Simulation summary

[HSEsol] tetragonal GaRhSb16Si6Zn8 [I-4], ISPIN = 1: atomic volume = 27 Å^3/atom
[r2SCAN] orthorhombic AsK3Se4 [Pnma]: atomic volume = 32 Å^3/atom